Calculated properties

formula	system	method	remark	result
(110) surface of silicon with every outermost atom terminated by a single fluorine atom	etch step (*Si)(*SiF)2SiF + H2O(g) → (*Si)(*SiF)2Si(OH) + HF(g) (H2O replacing F), A_cell = 1.25 nm²	r²SCAN+rVV10	not checked against measurements; includes a rearrangement after desorption	E_des of the gaseous product -0.11 eV
(101) surface of α-cristobalite SiO₂ with 4.9 Q³ silanols per nm²	reaction O-SiMe(NMe2)2* + H2O → O-SiMe(NMe2)(OH)* + HNMe2 (co-reactant's ligand exchange; following O-H* + SiMe(NMe2)3 → O-SiMe(NMe2)2* + HNMe2; the grafted Si is bonded to one O of the surface), A_cell = 1.63 nm²	HSE06-D3(BJ)//r²SCAN+rVV10 with a ωB97M-V cluster correction	not checked against measurements; includes a rearrangement after desorption; the by-product is still bonded	energy of desorption of the volatile reaction product -0.36 eV
amorphous Si₃N₄ slab bearing 4.3 NH₂ and 4.3 NH per square nanometer of surface	etch step (*N)2(*NH)Si(NH2) + HF(g) + NH3(g) → (*N)(*NH)SiF(NH2) + *NH + NH3(g) (HF breaking the Si-N back bond (to *N), with NH3 as the proton's relay), Si site with initial Si-N bond lengths of 1.71, 1.71, 1.81 and 1.85 Å, cleavage of the 1.81 Å bond, 1.16 nm² surface cell	r²SCAN+rVV10	not checked against measurements; a better way to the gas may need less; its edge-sharing tetrahedra may be unusually reactive; one patch of a glass that a learned potential made; one site of one small amorphous model; the surface is metastable, as it has a lower form	E_des of the gaseous product 0.57 eV